Simulation summary

Within DFT (r2SCAN), orthorhombic Ca$_{4}$N$_{2}$Pd (Cmcm) is found to have an electron mass (along b) of 0.43 m_e, an electron mass (along a) of 0.76 m_e and an electron mass (along c) of 1.5 m_e.
tetragonal Bi$_{3}$KMg$_{4}$ (P4/mmm) was studied in r2SCAN+rVV10, where its electron mass (in the ab plane) equals 0.33 m_e and its electron mass (along c) equals 0.77 m_e.
Within r2SCAN+rVV10, C10H8O2 (P21) is found to have an electron mass (along b) of 3.1 m_e, an electron mass (at 5° from a) of 4.6 m_e and an electron mass (at 5° from the normal to the ab plane) of 10 m_e.
NaCa2LaS4 (P2/m) was studied in DFT (r2SCAN), where its electron mass (along [101]) equals 0.37 m_e, its electron mass (along b) equals 0.39 m_e and its electron mass (along [10−1]) equals 4.0 m_e.
hexagonal Mg$_{3}$P$_{3}$Y (P6$_{3}$/mmc) was studied in DFT (r2SCAN), where its electron mass (in the ab plane) equals 0.37 m_e and its electron mass (along c) equals 1.9 m_e.
BaLaNiNbO6 (P1) was studied in r2SCAN+U, where its electron mass (at 5° from a) equals 2.3 m_e, its electron mass (at 6° from b) equals 6.5 m_e and its electron mass (at 3° from the normal to the ab plane) equals 16 m_e.
Within r2SCAN+rVV10, tetragonal Br$_{5}$ClTiTl$_{2}$ (I4mm) is found to have an electron mass (in the ab plane) of 1.4 m_e and an electron mass (along c) of 4.3 m_e.
NaCoZrSe3 (P21/m) was studied in DFT (r2SCAN), where its electron mass (along b) equals 0.32 m_e, its electron mass (normal to the bc plane) equals 0.66 m_e and its electron mass (along c) equals 2.0 m_e.
monoclinic ordered K$_{1.5}$Na$_{0.5}$RuO$_{4}$ (C2/c) was studied in DFT (r2SCAN), where its electron mass (at 7° from c) equals 26 m_e and its electron mass (along b) equals 34 m_e.
TlHgCrF6 (P312) was studied in r2SCAN+U, where its electron mass (in the ab plane) equals 0.99 m_e and its electron mass (along c) equals 1.3 m_e.
monoclinic C$_{14}$H$_{13}$NO$_{4}$S (P2$_{1}$) was studied in r2SCAN+rVV10, where its electron mass (along b) equals 1.4 m_e and its electron mass (along a) equals 5.2 m_e.
Within DFT (r2SCAN), rhombohedral F$_{6}$OsRa (R-3m) is found to have an electron mass (in the ab plane) of 32 m_e and an electron mass (along c) of 13 m_e.